Computed values

[LAK on r²SCAN geometries] amorphous 1:4:1 indium-gallium-zinc oxide, O atom (bonded to 1 In and 3 Ga; 3.53 Å from the defect) at an O vacancy (charge +2; the missing O was bonded to 1 In, 1 Ga and 1 Zn; nearest metals Ga at 2.4 Å, Zn at 2.6 Å, In at 2.6 Å, Ga at 2.8 Å and Ga at 2.9 Å) (remark: such values missed their lab check; a learned potential made the glass): quadrupole coupling C_Q of ¹⁷O = -1.34 MHz
[r2SCAN meta-GGA] amorphous Ga-Zn-O with Ga:Zn = 1:1, O atom (bonded to 2 Ga and 1 Zn; to 3 Ga and 1 Zn without the defect; 3.12 Å from the defect) at an O vacancy (charge +2; the missing O was bonded to 2 Ga and 1 Zn; nearest metals Zn at 1.6 Å, Ga at 2.2 Å, Ga at 2.6 Å, Zn at 3.2 Å and Ga at 3.3 Å) (remark: such values missed their lab check; a learned potential made the glass; includes a lasting rearrangement of the glass): quadrupole coupling C_Q of ¹⁷O = 3.95 MHz, field-gradient asymmetry η = 0.81
[HSE06 on r²SCAN geometries] amorphous Ga-Zn-O with Ga:Zn = 2:1, O atom (bonded to 2 Ga and 2 Zn; to 1 Ga and 2 Zn without the defect; 2.59 Å from the defect) at interstitial H (charge -1; as a hydroxyl; nearest metals Ga at 2.4 Å, Ga at 2.4 Å, Ga at 2.7 Å, Zn at 2.8 Å and Ga at 3.1 Å) (remark: such values missed their lab check; a learned potential made the glass; metals trap two of the electrons; includes a lasting rearrangement of the glass): quadrupole coupling C_Q of ¹⁷O = -3.00 MHz